Calculated properties

tetragonal TiNbAl2 in I-4m2 by HSE → density of states within about 0.4 eV of the Fermi level 0.480 states/eV per atom